compound; symmetry; system; theory; remark; solute-vacancy binding energy (positive if they attract) [eV]
MoSi2; I4/mmm; Ni migration by the vacancy mechanism, on Si's site, paired with a vacancy of Si; optB86b-vdW on r²SCAN geometries; "not checked against measurements; may not be converged with the cell's size"; -0.50